Simulation summary

| Crystal | Symmetry | System | Method | Remark | Result |
|---|---|---|---|---|---|
| CoAsS | Pca2<sub>1</sub>, orthorhombic | (010) facet, 5.5-Å-thick slab | PBEsol | - | electron affinity 4.50 eV |
| NiAgCu<sub>4</sub> | P-3m1, trigonal | - | HSE06 | - | calculated band gap 0.00 eV |
| InBr2 | Pnna | (001) surface, 5.2 Å film | r2SCAN+SOC | - | calculated smallest direct gap 3.367 eV |
| HfCoNiIn | F-43m, cubic | - | r²SCAN | doubtful | formation energy -0.38 eV per atom |
| Y2Rh2Zn | C2/c | (100) surface, 14.3 Å film | r²SCAN | - | mean distance to the nearest neighbour 2.643 Å; distance between the film's outermost nuclei 12.54 Å; shortest distance between two atoms 2.533 Å |
| Si<sub>3</sub>Ge<sub>4</sub> | C2/m, monoclinic | - | r²SCAN | - | mean distance from Si to its 4 nearest neighbours 2.397 Å |
| ScAuIn | P6<sub>3</sub>/mmc, hexagonal | (10-10) facet, 4.1-Å-thick slab | PBEsol | - | density of states within about 0.2 eV of the Fermi level 0.612 states/eV per atom |
| Ca2MgS3 | P-3m1 | - | HSE06 | - | lattice constant a 3.912 Å; lattice constant c 9.583 Å; density 2.624 g/cm³; mean distance to the nearest neighbour 2.742 Å; shortest distance between two atoms 2.671 Å |
| In<sub>2</sub>GeGa<sub>2</sub>Te<sub>5</sub> | Cm, monoclinic | Al at the Ga position (Al<sub>Ga</sub>) (site 2 of 2), 1 out of 6 | HSE06 | - | density of states within about 0.4 eV of the Fermi level 0.285 states/eV per atom |
| Cd4ZnS3Se2 | Cm | (010) surface, 6.2 Å film | BEEF-vdW | - | electron affinity 4.32 eV |
| VNbW<sub>2</sub>O<sub>10</sub> | P4mm, tetragonal | - | HSE06 | doubtful | calculated widest gap near the Fermi level 1.747 eV |
| Ti4NiAl7 | Immm | - | PBEsol | - | bulk modulus 123 GPa |
| MgLa<sub>2</sub>Pt<sub>3</sub>Zn<sub>4</sub> | C222, orthorhombic | Al at the Zn position (Al<sub>Zn</sub>) (site 1 of 3), 1 out of 12 | r²SCAN | - | lattice constant a 5.804 Å; lattice constant b 5.814 Å; lattice constant c 11.71 Å; mean distance from the doped site to its 8 nearest neighbours 2.734 Å; change in volume per atom 0.214 % |
| Sn2AsTe | R3m | Ge substituting for As, 1 in 7 | HSE06 | - | density of states within about 0.4 eV of the Fermi level 0.373 states/eV per atom |
| La2AuCu4Si3 | C222 | Sb substituting for Si (4-fold site), 1 in 9 | PBEsol | - | lattice constant a 5.900 Å; lattice constant b 5.929 Å; lattice constant c 9.988 Å; mean distance from the doped site to its 4 nearest neighbours 2.676 Å; change in volume per atom 1.709 % |
| purple plague (AuAl<sub>2</sub>) | - | Sc at the Au position (Sc<sub>Au</sub>), 1 out of 16 | r²SCAN | - | lattice constant a 6.012 Å; mean distance from the doped site to its 8 nearest neighbours 2.959 Å; change in volume per atom 0.042 % |
| Hf<sub>2</sub>ZrTiGe<sub>4</sub>O<sub>16</sub> | Pmm2, orthorhombic | - | r²SCAN | - | hole mass (harmonic mean over directions) 1.714 m_e; energy of mixing from HfTiGe2O8 and HfZrGe2O8 in the Imm2 structure 5.558 meV/atom |
| Y<sub>2</sub>Al | Pnma, orthorhombic | (010) facet, 5.1-Å-thick slab | BEEF-vdW | - | density of states within about 0.2 eV of the Fermi level 1.779 states/eV per atom |
| Rb<sub>2</sub>NaYCl<sub>6</sub> | Fm-3m, cubic | - | SevenNet-0 (machine-learned potential) | - | shear modulus (Hill average) 8.61 GPa; Young's modulus (Hill average) 22.37 GPa; elastic constant C11 35.31 GPa; elastic constant C12 10.14 GPa; elastic constant C44 6.65 GPa; Poisson's ratio (Hill average) 0.299 |
| Nb5Si3 | P63/mcm | In substituting for Si, 1 in 12 | r2SCAN+SOC | doubtful: the average over energy may be far from the value at the Fermi level itself, and can even change the other way | density of states within about 0.4 eV of the Fermi level 0.548 states/eV per atom |
| YScInN<sub>3</sub> | P2/m, monoclinic | O at the N position (O<sub>N</sub>) (next to 3 In, 1 Sc and 2 Y), 1 out of 12 | HSE06 | - | calculated widest gap near the Fermi level 2.048 eV; calculated gap between filled and empty levels 0.000 eV |
| BeHg<sub>6</sub>Te<sub>7</sub> | R3, rhombohedral | neutral Te vacancy defect (v<sub>Te</sub>) (site 1 of 3), 28-atom supercell, elemental reference states | PBEsol | - | formation energy 1.33 eV |
| VCr2Mn | F-43m | - | PBEsol | - | magnetic moment 0.00 μB per atom |
| VRhSb | F-43m | neutral Rh vacancy, 24-atom cell, from the pure elements | optPBE-vdW | doubtful: it includes the strain energy of another functional's geometry | formation energy 1.12 eV |